Compound, Case, Theory, Remark, Result
C interstitial near the nitrided SiO₂/4H-SiC interface on the polar faces, "0.6 Å into the amorphous SiO2 from interface 2, the C face, (000-1), of 4H-SiC against nitrided SiO2, bonded to 1 N + 1 O + 1 Si at charge +2, bonded to 1 N + 1 O + 2 Si at charge -2", hybrid DFT (HSE06), one site in one model; includes a wider rearrangement of the stack; this method missed its lab check, "defect level (0/-1) above E_V of 4H-SiC 2.97 eV; E_C − ε(0/-1) of 4H-SiC 0.16 eV; trap energy E_T − E_V for the 0/-1 transition, with respect to the a-SiO₂ valence band 5.24 eV; thermodynamic transition level (0/-1), energy below the conduction band minimum of amorphous SiO₂ 2.23 eV"
C vacancy near the interface of an Al₂O₃ layer on 4H-SiC(0001), "4.0 Å into the 4H-SiC from interface 1, the Si face, (0001), of 4H-SiC against Al2O3, at a site bonded to 4 Si", HISS, one site in one model; the same calculation in HSE06 missed its lab check, defect level (+2/+1) above E_V of 4H-SiC 1.85 eV; defect level (+1/0) above E_V of 4H-SiC 1.95 eV; defect level (0/-1) above E_V of 4H-SiC 3.20 eV; defect level (-1/-2) above E_V of 4H-SiC 3.26 eV